Computed values

* hilgardite-1A (Ca2B5O9Cl·H2O) (P1, triclinic): HSE06 computed band gap E_g 6.92 eV
* Th5Sn4 (P63/mcm): r2SCAN computed band gap E_g 0.00 eV